Calculated properties

When Ni2Ga in P63/mmc (r2SCAN structure) is calculated with PBEsol (remark: the lattice has imaginary phonons at 295 K in one or more functionals), the average Fermi velocity is 4.89 ×10⁵ m/s. When the Σ9 (221) symmetric tilt grain boundary about the [11̄0] axis in CsCl-type RuAl with P in place of Al (solute concentration per unit boundary area: 1.25 nm⁻²) is calculated with RPBE (remark: not checked against measurements), the segregation energy from the same sort of site in bulk RuAl (negative if bound) at the most stable site is -0.62 eV.